First-principles data

HSE12s gives a neutral Zr vacancy defect (14-fold site) in Zr<sub>6</sub>IrTe<sub>2</sub> (P31m) (27-atom cell) a density of states within about 0.4 eV of the Fermi level of 0.587 states/eV per atom.
N12 gives WMo(100) (P4/nmm) (8.9 Å film) (remark: doubtful) a density of states within about 0.2 eV of the Fermi level of 0.873 states/eV per atom.